Calculated properties

With r2SCAN+rVV10, we obtain for a Pb3 Se2 Te1(11-20) slab in P-3m1, trigonal (8.8 Å thick) an electron affinity of 3.60 eV. Calculations on a B2 Ba2 Mg1 S6(100) slab in C2/m, monoclinic (9.9 Å thick) with DFT-LDA yield an electron affinity of 2.79 eV. With SG4, we obtain for a Ba1 Cs2 I4(010) slab in C2/m, monoclinic (5.1 Å thick) an electron affinity of 1.82 eV. With DFT (PBEsol), we obtain for a Cr1 Mg2 N4 Sr1(010) slab in Pmn21, orthorhombic (11.2 Å thick) an electron affinity of 2.84 eV. Calculations on an Au1 Na1 O2(100) slab in Cmcm, orthorhombic (3.6 Å thick) with HISS yield an electron affinity of 2.06 eV. With r2SCAN meta-GGA, we obtain for an As4 Pd1 Pt1(001) slab in P21/c, monoclinic (6.0 Å thick) an electron affinity of 4.84 eV. With sX-LDA, we obtain for a Cu2 O3 Si1(110) slab in Cmc21, orthorhombic (4.7 Å thick) an electron affinity of 4.58 eV. With DFT (PBEsol), we obtain for a Ba1 I1 Sb1 Sr1(11-20) slab in R3m, rhombohedral (7.3 Å thick) an electron affinity of 2.70 eV.